r2SCAN meta-GGA gives Sb substituting for Bi (6-fold site) in Li4Ba3Bi4 (C2/m) (1 in 12) a substitutional energy of -0.32 eV.
rev-vdW-DF2 gives CaBi2O4 (R-3m) a CBM effective mass of 1.67 mₑ.
r2SCAN+D3(BJ) gives Sn incorporated on the S sublattice (Sn(S)) (site 3 of 3) in hafnium trisulfide (P2_1/m) (1 in every 24 substituted) an a-axis lattice constant of 5.284 Å, a unit-cell parameter b of 3.533 Å, a unit-cell parameter c of 8.898 Å, a ⟨dNN⟩ (dopant site, 4-fold coordination) of 2.593 Å and a lattice volume change on a per-atom basis of 0.766 %.
GGA-PBEsol gives Na substituting for Al in purple plague (AuAl2) (Fm-3m) (1 in 32) (remark: doubtful) a density of states within about 0.4 eV of the Fermi energy of 0.347 states/eV per atom.
r2SCAN+rVV10 gives the (100) surface of SrMgSn (Pnma) (8.1 Å film) (remark: doubtful: it includes the strain energy of another functional's geometry) a surface energy γ of 1.10 J m⁻².
GGA-PBEsol predicts that a matlockite-type terbium oxychloride(100) slab (5.8 Å thick film) has a nearest-neighbor distance averaged over all atoms of 2.407 Å, a film thickness (nucleus to nucleus) of 4.040 Å and a smallest interatomic separation of 2.161 Å.
PET-MAD-S 1.6 (machine-learned potential) predicts that Al2 In1 Zr1 (I-4m2) (remark: without LO-TO splitting) has a highest phonon wavenumber at q = 0 (without LO–TO splitting) of 304 cm-1.
GGA-PBEsol predicts that Hf incorporated on the Zr sublattice (Hf(Zr)) in Al3 Pd1 Zr2 (R-3m) (1 in every 8 substituted) has a density of states within about 0.4 eV of the Fermi energy of 0.861 states/eV per atom.
HSE03 gives C1 Fe2 Ge2 Sc1 Y1 (Cm) a computed bandgap of 0.00 eV.
DFT-LDA gives a two-dimensional structure of scandium thiophosphate (P-1) (1-layer slab) a CBM effective mass of 1.24 mₑ.
r2SCAN meta-GGA gives a neutral Al vacancy (next to 4 Al, 2 Ru and 8 Ti) in Ti4TaRu3Al2 (P4mm) (40-atom cell) a density of states within about 0.4 eV of the Fermi energy of 0.757 states/eV per atom.
r2SCAN meta-GGA predicts that a Cd3 Mg2 S5(11-20) slab (R-3m) (5.6 Å thick film) (remark: doubtful) has an electron work function of 4.81 eV.
HSE12s+SOC predicts that a Cu2 Hg1 S3 Se1 Si1(010) slab (Cm) (15.5 Å thick film) (remark: doubtful: it includes the strain energy of another functional's geometry) has a surface energy γ of 0.41 J m⁻².
GGA-PBEsol predicts that Cu3 Mg2 Si1 (P6_3/mmc) has a cell volume per atom of 13.8 Å³/atom.
HSE06 hybrid DFT gives a neutral In interstitial in InGa5Al2N8 (C222) (32-atom cell, from the pure elements) (remark: doubtful: it includes the strain energy of another functional's geometry) a formation enthalpy of 10.13 eV.
optB88-vdW predicts that a neutral Ga-site vacancy (V(Ga)) (next to 3 As and 1 Sb) in As5 Ga4 In2 Sb1 (C2) (24-atom cell, μi = μi(pure element)) (remark: doubtful: it includes the strain energy of another functional's geometry) has a formation enthalpy of 1.70 eV.
DFT-LDA gives a neutral Ru-site vacancy (V(Ru)) in Al3 Mo1 Ru4 (P4/mmm) (supercell of 32 atoms) a density of states within about 0.4 eV of the Fermi energy of 0.473 states/eV per atom.
HSE03 predicts that a Mg1 S1 Se2 Zn2(100) slab (I-4m2) (9.9 Å thick film) has a valence band maximum below the vacuum level of 6.44 eV.
GW (G₀W₀@r2SCAN) gives silica (C2/m) a computed maximum bandgap in the neighbourhood of the Fermi energy of 8.986 eV and a computed gap between the highest occupied and lowest unoccupied levels of 8.986 eV. When SiO2 (phase not stated) is measured, the band gap is 9.0 eV (300 K).
GGA-PBEsol predicts that Co1 Ga4 Rh3 (P4/mmm) has a compression modulus of 206 GPa.
GGA-PBEsol predicts that neutral F in an interstitial position (F(i)) in KCrC4H4O10 (C2/m) (supercell of 40 atoms) has a total spin magnetic moment of the cell of 5 μ_B and a max. atomic spin moment ms of 2.466 μ_B.
GGA-PBEsol gives the (010) surface of ZnSiO3 (Pnc2) (14.4 Å film) a valence band maximum below the vacuum level of 6.81 eV.
r2SCAN+D3(BJ)-ATM predicts that a Ba1 Br2 H4 O2(001) slab (C2/c) (3.8 Å thick film) has a surface energy γ of 0.29 J m⁻².
GGA-PBEsol gives a neutral Ca-site vacancy (V(Ca)) in Ca2 Pt3 Rh1 (R-3m) (supercell of 24 atoms) a density of states within about 0.4 eV of the Fermi energy of 0.501 states/eV per atom.